First-principles data

DFT-HSE06 predicts that tetragonal NiCuO2 (I4122) (+1% (100) biaxial strain) has a computed band-gap energy of 0.00 eV. Measurements on NiCuO2 (phase not stated) find a band gap of 2.4 eV (sol-gel film, grain size 115 nm).
DFT-PBEsol predicts that tetragonal Al2RhRu2Nb (P4mm) has a computed band-gap energy of 0.00 eV.
HSE06+D3(BJ) gives triclinic C14H22CuN4 (P-1) (P = 1 GPa) (remark: doubtful: the cell isn't fully relaxed) a computed band-gap energy of 3.23 eV.
DFT-HSE06 gives triclinic Si3Ge5O16 (P1) (P = 6 GPa) a computed band-gap energy of 6.16 eV.
DFT-HSE06 predicts that orthorhombic CaMgSTe (Amm2) (in the unit cell of MgCdSTe) has a computed band-gap energy of 1.96 eV.
DFT-HSE06 predicts that Ag3SnF7 (R3m) has a computed band-gap energy of 2.61 eV.
DFT (LDA) gives cubic TaSr6S8 (Fm-3m) a computed band-gap energy of 0.00 eV.
DFT-PBEsol predicts that LaY2Co2B2O3 (I4/mmm) (+0.5% biaxial strain in the (001) plane) has a computed band-gap energy of 0.00 eV.